Computed values

| Crystal | Symmetry | Method | Computed direct band gap [eV] | Computed E_gap with SO coupling [eV] | ρ [g/cm3] | Formation energy with respect to competing phases [meV/atom] |
|---|---|---|---|---|---|---|
| monoclinic ZnBeGeSiN₄ | Pc | HSE06 | 5.11 | 5.02 | 4.94 | 27 |